Simulation summary

crystal, symmetry, case, theory, result
Ta4GeC2P, "P-6m2, hexagonal", -, PBEsol, density of states within about 0.2 eV of the Fermi level 0.308 states/eV per atom; shear modulus (Hill average) 133.1 GPa; Young's modulus (Hill average) 337.2 GPa; elastic constant C11 367.0 GPa; elastic constant C12 157.4 GPa; elastic constant C13 189.4 GPa
Ga4Se3S2, C2/m, -, MACE-MPA-0 (machine-learned potential), energy of formation -0.5 eV/atom
Zn2GeSiSb2As2, "C2, monoclinic", -, PBEsol, energy of formation 0.0 eV/atom
BeHF, "I212121, orthorhombic", under biaxial strain of -2% in the (100) plane, PBEsol, volume 10 Å³/atom